Task: estimate the r²SCAN result for F in an interstitial position in trinickel silicide (No. 221) (most stable site, F next to 1 Si and 3 Ni) (remark: rough, from a coarse k-mesh).
Answer: Ω_rel 14.0 Å3

Q: What does PBE0-D3(BJ)//ωB97X-D3(BJ) give for LiH(g) + e⁻ → Li(g) + H⁻(g) (remark: not checked against measurements)?
A: The thermodynamic threshold (T = 0 K) is 1.58 eV.

Task: estimate the TASK result for Al2Pd (No. 225) (remark: not checked against measurements).
Answer: ballistic conductance per unit area across the (001) plane 0.953 ×10¹⁵ S/m², ballistic conductance per unit area across the (110) plane 0.921 ×10¹⁵ S/m², ballistic conductance per unit area across the (111) plane 0.967 ×10¹⁵ S/m² and average Sharvin conductance per unit area over all plane orientations 0.947 ×10¹⁵ S/m²

Task: estimate the ωB97M-V//PBE0-D3(BJ) result for the gas-phase reaction PhEt → cyclo[C(CH2)CHCHCHCHCH] + CH3 (PhEt: ethylbenzene).
Answer: ΔH_298K of reaction 328.0 kJ/mol

Q: What does RPBE//rev-vdW-DF2 give for an adlayer of ScCp on Al/Sc-terminated Al3Sc(111) (1.16 nm² cell) (remark: not checked against measurements)?
A: The ΔEf per adsorbate at 0.9 nm^-2 vs. Sc(s), CH4(g), H2(g), mean is 4.69 eV, the ΔEf per adsorbate at 1.7 nm^-2 vs. Sc(s), CH4(g), H2(g), mean is 4.82 eV, the ΔEf per adsorbate at 2.6 nm^-2 vs. Sc(s), CH4(g), H2(g), mean is 4.72 eV, the ΔEf per adsorbate at 3.4 nm^-2 vs. Sc(s), CH4(g), H2(g), mean is 4.97 eV, the ΔEf per adsorbate at 4.3 nm^-2 vs. Sc(s), CH4(g), H2(g), mean is 5.53 eV and the ΔEf per adsorbate at 5.2 nm^-2 vs. Sc(s), CH4(g), H2(g), mean is 5.86 eV.

Q: What does LC-ωPBE-D3(BJ)/SMD//B3LYP-D4 give for the cleavage by aqueous HF of the P–O bond in the PSG cluster model PO(OH)2-OSi(OH)3 (3 further explicit waters, etchant at 1 mol/L, an alternative to the lowest path found, associative path) (remark: this method missed its lab check)?
A: The ΔG‡(25 °C, largest rise from reactants or any earlier minimum) is 118.2 kJ/mol.

Task: estimate the rev-vdW-DF2 result for the sublimation 1/2 Nb2Br10(s) → NbBr5(g) (molecular crystal, space group P-1, 1 formula unit per primitive cell) (remark: this method missed its lab check on differences between like compounds).
Answer: ΔZPVE (solid → vapor) -1.6 kJ/mol

Task: estimate the PBE0-D3(BJ)//ωB97X-D3(BJ) result for the product complex (PC) for the ligand exchange Pt(CH3)2(CO)2(g) + BH3(g) → PtH(CH3)(CO)2(g) + BH2CH3(g) (singlet) (remark: not checked against measurements).
Answer: H_rel (298 K, separated reactants as zero) -115.9 kJ/mol

Task: estimate the scalar-relativistic PBE0 result for an isolated pair of neutral Cr and Ge atoms (lowest electronic state found, relative to the separate atoms) (remark: not checked against measurements).
Answer: interaction energy at a separation of 2 Å -0.297 eV and interaction energy at a separation of 2.2 Å -1.047 eV

Task: estimate the transition-state theory on optB88-vdW//r2SCAN+rVV10 result for the reaction [C4H9S]* + MoCl5 → Cl* + [C4H9S]MoCl4 at a full inhibitor layer of butanethiol (bound by BuSH + OH* → C4H9S* + H2O; 5.6 per nm²) on Cu2O(100) with bridging OH at an areal density of 5.6/nm², standing in for copper's native oxide (1.43 nm² cell, gas at 10 Pa) (remark: not checked against measurements; a higher saddle may lie on the way; a surface atom is drawn up, over an unknown barrier; from a constrained structure, not a true saddle; includes a rearrangement of the surface; other bonds change too; the top may be a constrained point on the way into the layer; with estimated vibrations).
Answer: log10 of the reverse rate constant in s⁻¹ at 400 °C 5.9

Task: estimate the HSE06 on r2SCAN geometries result for an O atom (bonded to 3 In and 1 Ga at 1.92 to 2.35 Å) in amorphous In-Ga-Zn oxide (In:Ga:Zn = 4:1:1) (defect-free, quenched sample 4) (remark: such values missed their lab check; a learned potential made the glass; the sign means little, as η is near 1).
Answer: ¹⁷O quadrupole coupling constant (C_Q) -3.33 MHz

Q: What does transition-state theory on optB88-vdW//r2SCAN+rVV10 give for the reaction Ru(cymene)(chd) → Ru(cymene)* + chd* (Ru(cymene)(chd) = (1,3-cyclohexadiene)(p-cymene)ruthenium) on pristine Ru(0001) (1.01 nm² cell, gas at 10 Pa) (remark: r2SCAN+rVV10 missed its lab check on sticking probabilities; a higher saddle may lie on the way; crowded by its periodic images; the adsorbed molecule has a nearly broken bond)?
A: The log10 of the site-normalised net rate (s⁻¹) at 150 °C, parallel reactions not considered is 4.1, the log10 of the site-normalised net rate (s⁻¹) at 250 °C, parallel reactions not considered is 4.1, the log10 of the site-normalised net rate (s⁻¹) at 350 °C, parallel reactions not considered is 4.1 and the log10 of the site-normalised net rate (s⁻¹) at 450 °C, parallel reactions not considered is 4.0.

Task: estimate the ωB97M-V without VV10//ωB97X-D3(BJ) result for gaseous Ag(dmae) (name: (2-dimethylaminoethoxo)silver) (remark: not checked against measurements).
Answer: average static electronic dipole polarizability 13.3 Å3

Task: estimate the r²SCAN result for strontium titanium oxide (No. 221) (cubic perovskite structure, in tension along [111], other stresses relaxed) (remark: in r2SCAN the structure is unstable, or nearly so, even before it's strained; run without spin, though a magnetic state lies lower at the highest stress).
Answer: lateral strain normal to both the tensile axis and [1-10] at 1% elongation -0.2 %, lateral strain normal to both the tensile axis and [1-10] at 2.5% elongation -0.6 %, lateral strain normal to both the tensile axis and [1-10] at 5% elongation -1.1 %, lateral strain normal to both the tensile axis and [1-10] at 7.5% elongation -1.6 %, lateral strain normal to both the tensile axis and [1-10] at 10% elongation -2.0 % and lateral strain normal to both the tensile axis and [1-10] at 12.5% elongation -2.4 %

Q: What does RPBE ΔSCF on r2SCAN+rVV10 geometries give for a W atom (in Cl4W; bonded to 4 Cl, and to 3 Mo of the surface) of the adsorbed product of the step WCl5 → WCl4* + Cl* on bare Mo(110) surface (coverage 0.89 per nm²) (remark: not checked against measurements; the product may have lower forms; less sure for a transition metal in a compound)?
A: The W 4f7/2 binding energy shift relative to W bonded to 6 F in gas-phase WF6, with the work function of the adsorbate-free surface added is -9.16 eV.

Q: What does r2SCAN with HSE06 band edges give for a Ru dopant on an Y site in C-type yttrium(III) oxide (on the 8a site with 6 O neighbours at a mean 2.28 Å) (remark: not converged with the cell's size; less sure for a partly filled d or f shell; a charge may not be stable; the carriers may be the host's own; the host's gap may be too narrow)?
A: The (2+/3+) thermodynamic transition level above the valence band edge is 0.24 eV and the (2+/3+) thermodynamic transition level below the conduction band edge is 5.41 eV.

Task: estimate the GGA-PBEsol result for interstitial Si diffusion in corundum (aluminium oxide) (path: the lowest for long-range travel, charge +4) (remark: depends on the cell's size; a rival form or path lies close; not checked against measurements).
Answer: migration volume ΔVm = ∂Em/∂P 5.8 Å3, biaxial strain sensitivity of the activation energy for migration, (001) plane, tension positive -48 meV/%, smallest signed change in migration barrier per unit tensile strain over all orientations, uniaxial stress along [100] -79 meV/% and maximum strain derivative of the migration barrier over orientations, uniaxial stress along [100] (tensile strain positive) 26 meV/%

Task: estimate the ωB97M-V/SMD//B3LYP-D4 result for the second transition state in the aqueous cleavage of the Si-C bond of SiF3-CH3 (a cluster model of a low-k organosilicate) by water (helped by NH3) (3 further explicit waters, etchant at 1 mol/L, associative path; at this point: Si-O forms, Si-C breaks and H transfer).
Answer: Si-C Wiberg bond order (bond to the leaving group) 0.37, IAO charge on the central Si atom 1.93 e, IAO partial charge of the leaving carbon atom -0.91 e and Si-O Wiberg bond order (forming bond) 0.39

Q: What does optB88-vdW//PBE0-D3(BJ) give for the gas-phase reaction Al(CH3)BrCl → AlBr + CH3Cl (remark: not checked against measurements)?
A: The ΔH_298K of reaction is 270.0 kJ/mol.

Task: estimate the RPBE//r2SCAN+rVV10 result for the reaction 2 N(surface) + 3 H2O(g) → 3 O(surface) + 2 NH3(g) on initially bare β-Si3N4(10-10), after replacing 2 N by 3 O at 4.5 places per nm² (1.32 nm² cell) (remark: not checked against measurements; a rebuilt layer, which a real surface needn't reach; the slab may be too thin).
Answer: coverage-averaged reaction energy, 0 → this coverage -5.89 eV and mean differential reaction energy over the coverage step from 3.0 per nm² to this coverage -6.18 eV

Task: estimate the RPBE//rev-vdW-DF2 result for the reaction CCC* → C2* + C* on Ni/Si-terminated NiSi(111) (remark: not checked against measurements; the surface itself rearranges).
Answer: reaction energy relative to isolated adsorbed species, without coadsorbate interactions 0.14 eV

Q: What does HSE06 on r2SCAN geometries give for a Ga atom (bonded to 5 O; to 6 O without the defect; 2.13 Å from the defect) at an O vacancy holding one H (charge +1; as H on metal; the missing O was bonded to 4 Ga; nearest metals Ga at 1.8 Å, Ga at 2.1 Å, Ga at 2.2 Å, Ga at 2.3 Å and Ga at 3.4 Å) in amorphous-phase Ga2O3 (remark: such values missed their lab check; a learned potential made the glass)?
A: The gallium-71 quadrupolar coupling C_Q is -20.4 MHz.

Task: estimate the r2SCAN with HSE06 band edges result for interstitial Ni in zinc-blende AlP (F-43m) (with the pure elements as reservoirs) (remark: a lower state may be missing; not checked against measurements).
Answer: formation energy with the Fermi level at midgap 0.95 eV and lowest-formation-energy charge state at midgap 0.00 e

Task: estimate the r2SCAN molecular dynamics result for one impact of a neutral 4 eV Xe atom on pristine Pt(111) (incident at 45° from the normal, on a line that passes 0.97 Å from Pt at the top and 1.34 Å from Pt at the top, slab at 0 K, depths below the host's highest atom, negative above it) (remark: one trajectory, not a mean).
Answer: potential energy change at 166.8 fs 1.56 eV, potential energy change at 172.8 fs 1.52 eV, potential energy change at 244.8 fs 0.93 eV, potential energy change at 280.8 fs 0.91 eV, potential energy change at 316.8 fs 0.73 eV and potential energy change at 388.8 fs 0.41 eV

Q: What does r2SCAN+rVV10 give for the band of the O-H stretch of OH bonded to Si (2 modes per cell) at the reacting site before the step Hf-O-H* + HfCl4 → Hf-O-HfCl3* + HCl (earlier: HfCl4 binds at O-H and loses Cl as HCl, then H2O replaces the grafted group's Cl with OH, releasing HCl (three times)) on OH-terminated α-cristobalite SiO2(101) with 4.9 single Si-OH groups per nm² (1.6 nm² cell) (remark: such values missed their lab check in r2SCAN+rVV10)?
A: The lowest harmonic frequency in the band is 3777 cm-1, the harmonic wave number of the uppermost mode in the band is 3795 cm-1, the harmonic vibrational wavenumber for light polarised along the surface normal is 3791 cm-1 and the harmonic wavenumber for an electric field parallel to the surface is 3784 cm-1.

Q: What does HSE06 + Boltzmann transport with a constant mean free path give for L12 ZrPt3 (Pm-3m) (r2SCAN structure) (remark: not checked against measurements)?
A: The Δρ⊥/ρ0 (orbital, averaged over three axes, Bλ = 100 T·nm) is 0.94 %, the Δρ⊥/ρ0 (orbital, averaged over three axes, Bλ = 1000 T·nm) is 54 %, the longitudinal orbital MR (three-axis average, field × mean free path = 100 T nm) is 0.038 % and the longitudinal orbital MR (three-axis average, field × mean free path = 1000 T nm) is 0.29 %.

Q: What does DD-RSH-CAM give for Sb on Si's site in 3C-SiC (F-43m) (remark: a further charge may be stable; this method missed its lab check)?
A: The highest stable charge state is 1 e and the lower limit of the stable charge states is 0.00 e.

Task: estimate the B2GP-PLYP-D3(BJ)//ωB97X-D3(BJ) result for the gas-phase ion-pair formation e⁻ + Mn(MeCp)(CO)2 → Mn(CO)2⁺ + MeCp⁻ + e⁻ (remark: not checked against measurements; a ground state's spin is unsure; spin-contaminated).
Answer: thermodynamic threshold (T = 0 K) 8.65 eV

Task: estimate the r2SCAN + Landauer transport result for the (10-11) twin boundary in WC-type TaN (remark: this method missed its lab check on pure metals' clean boundaries; sensitive to the cell, as the crystal has few channels).
Answer: resistance-area product 59.9 fΩ m², mean electron reflectance 64.6 % and area-normalised Landauer conductance, G/A 0.01079 ×10¹⁵ S/m²

Task: estimate the ωB97M-V//PBE0-D3(BJ) result for the gas-phase reaction SnCl4 → SnCl3 + Cl.
Answer: bond dissociation enthalpy at 298 K 348.8 kJ/mol, reaction Gibbs energy, ΔrG, at T = 298 K and p = 1 bar 304 kJ/mol, reaction Gibbs energy, ΔrG, at T = 500 K and p = 1 bar 274 kJ/mol and reaction Gibbs energy, ΔrG, at T = 700 K and p = 1 bar 243 kJ/mol

Task: estimate the scalar-relativistic PBE0 result for an isolated pair of neutral Ti and Tc atoms (lowest electronic state found, classical scattering by the repulsive part of the potential, by centre-of-mass energy) (remark: not checked against measurements).
Answer: momentum transfer cross-section σmt at a collision energy of 100 eV 3.55 Å², momentum transfer cross-section σmt at a collision energy of 300 eV 2.34 Å², momentum transfer cross-section σmt at a collision energy of 1000 eV 1.33 Å² and momentum transfer cross-section σmt at a collision energy of 3000 eV 0.675 Å²

Task: estimate the transition-state theory on r2SCAN+rVV10 result for the etch step CH3Cl(g) → CH3 (on 1 O) + Cl (on 2 Zn) (CH3Cl breaking its C-Cl bond) on pristine amorphous InGaZnO4 surface (1.16 nm² cell) (remark: not checked against measurements; one patch of a glass that a learned potential made).
Answer: log10 of the gas-surface reaction rate per open site in s⁻¹ at 1 Torr and 600 °C, gas phase as the initial state 4.5, common logarithm of the elementary-step rate constant in s⁻¹ at 25 °C, referenced to the adsorbed state 2.9, common logarithm of the elementary-step rate constant in s⁻¹ at 250 °C, referenced to the adsorbed state 6.8 and common logarithm of the elementary-step rate constant in s⁻¹ at 600 °C, referenced to the adsorbed state 9.0